Ta4Nb2TiC7 (Cm), neutral Nb vacancy (site 1 of 2), 42-atom cell by DFT-HSE06 => average DOS within approximately ±0.4 eV of the Fermi level 0.228 states/eV per atom
orthorhombic Y2IrNiAl (No. 44), neutral vacancy on the Y sublattice, 30-atom supercell by DFT-PBEsol => average DOS within approximately ±0.4 eV of the Fermi level 0.691 states/eV per atom
Ca6YSe8 (Fm-3m), neutral H interstitial, 30-atom cell by DFT-r2SCAN => average DOS within approximately ±0.4 eV of the Fermi level 0.294 states/eV per atom
CdI2-type ZrTe2, Pb-for-Zr substitution, 11.1% Pb doping by rVV10 => average DOS within approximately ±0.4 eV of the Fermi level 0.393 states/eV per atom
orthorhombic Y7Au2Te2 (No. 44), Ag-for-Au substitution, 1 out of 6 by DFT-HSE06 => average DOS within approximately ±0.4 eV of the Fermi level 0.686 states/eV per atom
orthorhombic Ti5Ta2Nb (No. 42), neutral antisite Ta on the Nb sublattice, 32-atom supercell by DFT-PBEsol => average DOS within approximately ±0.4 eV of the Fermi level 1.415 states/eV per atom
trigonal Mg3Y3Pt2Al (No. 157) by HLE17 => average DOS within approximately ±0.4 eV of the Fermi level 0.728 states/eV per atom
tetragonal CaLa4Se5 (No. 87), neutral antisite Ca on the La sublattice, 30-atom supercell by DFT-HSE06 => average DOS within approximately ±0.4 eV of the Fermi level 0.368 states/eV per atom
orthorhombic In2BiS4 (No. 74) by OFR2 => average DOS within approximately ±0.4 eV of the Fermi level 0.261 states/eV per atom
hexagonal Ti6BP2 (No. 189) by TM => average DOS within approximately ±0.4 eV of the Fermi level 0.461 states/eV per atom
monoclinic Zr3Nb2N5 (No. 12), neutral H in an interstitial position, 30-atom supercell by DFT-HSE06 => average DOS within approximately ±0.4 eV of the Fermi level 0.230 states/eV per atom
HfRhSi (Pnma), neutral Hf vacancy, 24-atom cell by DFT-PBEsol => average DOS within approximately ±0.4 eV of the Fermi level 0.602 states/eV per atom
tetragonal BaAg6P2 (No. 123) by r²SCAN-L => average DOS within approximately ±0.4 eV of the Fermi level 0.256 states/eV per atom
La2BiO2 (I4/mmm) by SCAN+rVV10 => average DOS within approximately ±0.4 eV of the Fermi level 0.161 states/eV per atom
trigonal PtNiAl3 (No. 156), Co-for-Pt substitution, 1 out of 6 by optB88-vdW => average DOS within approximately ±0.4 eV of the Fermi level 0.263 states/eV per atom
MoSi2-type Ti2Pd (No. 139), Ta-for-Ti substitution, 1 out of 18 by DFT-r2SCAN => average DOS within approximately ±0.4 eV of the Fermi level 0.704 states/eV per atom
monoclinic Pt5Ag3 (No. 8), Fe-for-Pt substitution (site 1 of 3), 1 out of 20 by DFT-PBEsol => average DOS within approximately ±0.4 eV of the Fermi level 0.751 states/eV per atom, electron spin polarization in an energy window around E_F -4.90 %, net spin magnetic moment per cell 3.596 Bohr magnetons, maximum site-projected spin moment 3.202 Bohr magnetons
monoclinic Pt2Cu3 (No. 12), neutral vacancy on the Cu sublattice (site 2 of 2), 30-atom supercell by DFT-PBEsol => average DOS within approximately ±0.4 eV of the Fermi level 0.672 states/eV per atom
ScRhGe (Pnma), Hf substituting for Sc, 1 in 8 by vdW-DF3-opt2 => average DOS within approximately ±0.4 eV of the Fermi level 0.515 states/eV per atom
rhombohedral Mn4As6S3 (No. 160), Ge-for-As substitution (site 2 of 4), 1 out of 12 by DFT-PBEsol => average DOS within approximately ±0.4 eV of the Fermi level 0.465 states/eV per atom
monoclinic IrNi7GeSi7 (No. 6), Zn-for-Ni substitution (site 7 of 7), 1 out of 14 by r²SCAN+rVV10 => average DOS within approximately ±0.4 eV of the Fermi level 0.285 states/eV per atom
orthorhombic MoPt2Si3 (No. 26), neutral antisite Pt on the Si sublattice (next to 2 Mo, 4 Pt and 2 Si), 24-atom supercell by DFT-r2SCAN => average DOS within approximately ±0.4 eV of the Fermi level 0.343 states/eV per atom
fcc Cu by HSE12s => average DOS within approximately ±0.4 eV of the Fermi level 0.224 states/eV per atom
monoclinic Au6In2Sn (No. 12), neutral antisite In on the Au sublattice (next to 5 Au, 4 In and 1 Sn), 27-atom supercell by BEEF-vdW => average DOS within approximately ±0.4 eV of the Fermi level 0.333 states/eV per atom
tetragonal NiGa3 (No. 136) by DFT (LDA) => average DOS within approximately ±0.4 eV of the Fermi level 0.425 states/eV per atom
tetragonal Mg2ScCu (No. 99) by vdW-DF-cx => average DOS within approximately ±0.4 eV of the Fermi level 0.640 states/eV per atom
4Ha-NbSe2, Sb-for-Se substitution (site 4 of 4), 1 out of 24 by rev-vdW-DF2 => average DOS within approximately ±0.4 eV of the Fermi level 0.768 states/eV per atom
trigonal Zr6Bi2As (No. 157), P-for-Bi substitution, 1 out of 6 by DFT-r2SCAN => average DOS within approximately ±0.4 eV of the Fermi level 0.726 states/eV per atom
CaCuZnAl (R3m), neutral Cu vacancy, 32-atom cell by DFT-HSE06 => average DOS within approximately ±0.4 eV of the Fermi level 0.336 states/eV per atom
A15 Nb3Te, Cd-for-Nb substitution, 1 out of 24 by DFT-r2SCAN => average DOS within approximately ±0.4 eV of the Fermi level 0.571 states/eV per atom
tetragonal MnPdP (No. 129) by LAK => average DOS within approximately ±0.4 eV of the Fermi level 0.413 states/eV per atom, electron spin polarization in an energy window around E_F -15.76 %, maximum site-projected spin moment 2.521 Bohr magnetons
hexagonal Hf3Zr3CoSb2 (No. 189), neutral vacancy on the Zr sublattice, 27-atom supercell by OFR2 => average DOS within approximately ±0.4 eV of the Fermi level 0.919 states/eV per atom